| compound | system | theory | remark | result |
|---|---|---|---|---|
| a-SiO2 with an OH site density of 4.1 sites/nm² | reaction O-H* + Mn(iPr-amd)2 → O-Mn(iPr-amd)* + HiPr-amd (Mn(iPr-amd)2 = bis(N,N'-diisopropylacetamidinato)manganese) at a full inhibitor layer of (dimethylamino)trimethylsilane (bound by SiMe3(NMe2) + H* → SiC3H9* + C2H7N; 2.8 per nm²), surface cell area 1.45 nm², p = 10 Pa | transition-state theory on r2SCAN+rVV10 | not checked against measurements; a higher saddle may lie on the way; one patch of a glass that a learned potential made; the slab has a lower form; with estimated vibrations | Arrhenius activation energy for reaction from the adsorbed state (250 °C) 2.98 eV; log₁₀ of the Arrhenius prefactor for the surface reaction starting from the adsorbed state, in s⁻¹, at 250 °C 9.3; log10 of the first-order rate constant for reaction of the adsorbed species, in s⁻¹, at 250 °C -19.4; log10 of the reverse rate constant in s⁻¹ at 250 °C 0.9; decadic logarithm of the reaction probability per incident molecule at 250 °C -32.2 |
| clean TiN(100) surface | reaction [C2H5S]* + MoCl5 → Cl* + [C2H5S]MoCl4* at a full inhibitor layer of diethyl disulfide (bound by Et2S2 → 2 C2H5S*; 2.8 per nm²), less one molecule per cell,, slab cell with a surface area of 1.78 nm² | optB88-vdW//r2SCAN+rVV10 | not checked against measurements; from a constrained structure, not a true saddle | apparent activation energy relative to the separated reactants -3.34 eV |
| aminated (001) surface of monoclinic HfO2 with bridging NH2 and OH densities of 3.8 and 3.8 nm⁻², respectively | reaction MoCl5 → MoCl4* + Cl*, slab cell with a surface area of 1.06 nm² | r2SCAN+rVV10 | this method missed its lab check on barriers; a higher saddle may lie on the way; an unconfirmed saddle; the saddle may be that of another motion; the slab has a lower form | apparent activation energy relative to the separated reactants -1.91 eV |
| clean (0001) facet of Ru | HfCl4 adsorbed on a full inhibitor layer of CF3C2H4SH (bound by CF3C2H4SH → C3H4SF3* + ½ H2; 5.7 per nm²), slab cell with a surface area of 1.57 nm² | r2SCAN+rVV10 | not checked against measurements | energy change on adsorption of the intact molecule (negative if bound) -0.34 eV |
| clean (110) facet of Mo | reaction C3H9Si* + H2 → C3H10Si + H* at a full inhibitor layer of (diethylamino)trimethylsilane (bound by SiMe3(NEt2) → C4H10N* + SiC3H9*; 1.3 per nm²), slab cell with a surface area of 1.54 nm² | optB88-vdW//r2SCAN+rVV10 | r2SCAN+rVV10 missed its lab check on layers' densities and losses | overall energy change of reaction from isolated reactants to isolated products 0.57 eV |
| hydroxylated m-ZrO2(-111) with 4.5 bridging OH/nm² | tricarbonyl(trimethylenemethane)ruthenium adsorbed on a full inhibitor layer of ethanol (bound by EtOH + OH* → C2H5O* + H2O; 4.5 per nm²), less one molecule per cell,, slab cell with a surface area of 1.33 nm² | transition-state theory on ωB97M-V//r2SCAN+rVV10 | not checked against measurements; with estimated vibrations | Arrhenius E_des for intact molecular desorption at 250 °C 0.89 eV; log10[k_des,mol (s⁻¹)] at 150 °C 6.8; log10[k_des,mol (s⁻¹)] at 250 °C 8.9; log10[k_des,mol (s⁻¹)] at 350 °C 10.2 |
| bare Mo(110) vs. amorphous Al2O3 with 7.2 F per nm² | initial uptake of MoCl5 with no inhibitor, 10 Pa precursor partial pressure | transition-state theory on r2SCAN+rVV10 (no better than guessing on published processes) | this method missed its lab check on sticking probabilities; first steps on ideal surfaces, not a film's selectivity; one patch of a glass that a learned potential made; the limits are for a further step that takes 1 s or no time; the slab has a lower form; this approach missed its lab check on selectivity; uptake on Mo(110) may be too high; uptake on fluorinated Al2O3 may be too low | lower bound of log₁₀(rA/rB) with A = Mo(110) and B = fluorinated Al2O3 at 250 °C 0.0; lower bound of log₁₀(rA/rB) with A = Mo(110) and B = fluorinated Al2O3 at 400 °C 0.0; lower bound of log₁₀(rA/rB) with A = Mo(110) and B = fluorinated Al2O3 at 550 °C 0.0; maximum estimated log10 of the Mo(110) to fluorinated Al2O3 uptake-rate ratio at 250 °C 7.8; maximum estimated log10 of the Mo(110) to fluorinated Al2O3 uptake-rate ratio at 400 °C 10.2; maximum estimated log10 of the Mo(110) to fluorinated Al2O3 uptake-rate ratio at 550 °C 11.7 |
| bare W(110) | reaction [C4H9S]* + ZrCp(NMe2)3 → NMe2* + [C4H9S]Zr(C5H5)(NMe2)2 (ZrCp(NMe2)3 = (cyclopentadienyl)tris(dimethylamido)zirconium) at a full inhibitor layer of butanethiol (bound by BuSH → C4H9S* + ½ H2; 6.1 per nm²), 1.48 nm² cell, gas at 10 Pa | transition-state theory on optB88-vdW//r2SCAN+rVV10 | not checked against measurements; an inhibitor lifts off the surface, over an unknown barrier; from a constrained structure, not a true saddle; with estimated vibrations | log10 of the first-order rate constant for reaction of the adsorbed species, in s⁻¹, at 250 °C -73.8 |
| a-Al2O3 with an OH site density of 7.2 sites/nm² | reaction SiH3Cl → SiH3* + Cl* (with one of the surface's OH pulled off it and onto the Si in the product's settled form, so that the unit has no bond to the surface), slab cell with a surface area of 1.11 nm² | ωB97M-V//r2SCAN+rVV10 | r2SCAN+rVV10 missed its lab check on barriers; a lower path may exist; one patch of a glass that a learned potential made; the slab has a lower form | apparent activation energy relative to the separated reactants 0.20 eV |
| amorphous Si3N4 with 4.3×10¹⁴ cm⁻² NH2 and 4.3×10¹⁴ cm⁻² NH | tetrakis(dimethylamido)hafnium adsorbed on a full inhibitor layer of benzoic acid (bound by PhCOOH + NH2* → C7H5O2* + NH3; 4.3 per nm²), slab cell with a surface area of 1.16 nm² | transition-state theory on r2SCAN+rVV10 | not checked against measurements; one patch of a glass that a learned potential made; the slab has a lower form; with estimated vibrations | Arrhenius E_des for intact molecular desorption at 250 °C 0.65 eV; log₁₀ of the Arrhenius prefactor for desorption of the intact molecule, in s⁻¹, at 250 °C 19.1; log10[k_des,mol (s⁻¹)] at 150 °C 11.4; log10[k_des,mol (s⁻¹)] at 250 °C 12.9 |
| clean (111) facet of Cu | bis(N,N'-diisopropylacetamidinato)manganese adsorbed, slab cell with a surface area of 1.48 nm² | optB88-vdW//r2SCAN+rVV10 | not checked against measurements; crowded by its periodic images; the adsorbed molecule has a nearly broken bond | energy change on adsorption of the intact molecule (negative if bound) -2.19 eV |